Simulation summary

| Compound | Case | Theory | Remark | Desorption energy of the etch product [eV] |
|---|---|---|---|---|
| HfO2(-111) (monoclinic, fluorinated surface, 18.3 F/nm²) | reaction Hf(acnac)2* + 2 F* → Hf vacancy + HfF2(acnac)2(g) (acnac = 4-iminopent-2-en-2-olate) at a top Hf atom (originally bonded to 6 F; already out on the surface, 6.3 Å from its lattice site), rebuilt surface geometry, in-plane cell area 1.31 nm² | r2SCAN+rVV10 | not checked against measurements; the surface has many rebuilt forms, and lower ones may exist; the surface is metastable, as it has a lower form | 4.00 |